r²SCAN predicts that a (11-1)-oriented surface of Ge₂Pd₈Si (C2/m) has a work function φ of 4.59 eV.